DFT results

Calculations on Zr<sub>2</sub>B(11-20) surface (space group R3m, no. 160) (4.8 Å film) with DFT-r2SCAN (remark: doubtful: the cells may differ in a second way, such as a distortion that only some of them made, so their differences needn't come from the stated change) yield a surface energy of 2.08 J/m².
Calculations on AlZnPdRh(110) surface (space group P4mm, no. 99) (6.4 Å film) with DFT-HSE06 (remark: doubtful: it includes the strain energy of another functional's geometry) yield a surface energy of 1.65 J/m².